First-principles data

Compound	Space group	System	Functional	Result
(1 1 0) CuAu-type NaBi surface	-	12.0 Å film	DFT-PBEsol	DOS near EF (about ±0.2 eV) 0.545 states/eV per atom
SnCuO2	P4mm	-	revPBE+D3(BJ)	DOS near EF (about ±0.2 eV) 0.386 states/eV per atom; average Fermi velocity 3.601 10⁵ m/s
WMoGe2Si2	Amm2	-	PBE+rVV10L	DOS near EF (about ±0.2 eV) 0.147 states/eV per atom
(1 0 0) LaNiBN surface	P4/nmm	3.7 Å film	DFT-PBE	DOS near EF (about ±0.2 eV) 0.546 states/eV per atom
Ta2VC3	Immm	-	DFT (LDA)	DOS near EF (about ±0.2 eV) 0.446 states/eV per atom
(0 1 0) TiMo surface	Cmmm	4.6 Å film	DFT (r2SCAN)	DOS near EF (about ±0.2 eV) 0.966 states/eV per atom
(0 0 1) tetragonal Cs2AgF4 surface	-	7.4 Å film	DFT (r2SCAN)	DOS near EF (about ±0.2 eV) 0.465 states/eV per atom
WTiC2	P-6m2	-	DFT-PBEsol	DOS near EF (about ±0.2 eV) 0.364 states/eV per atom; average Fermi velocity 6.143 10⁵ m/s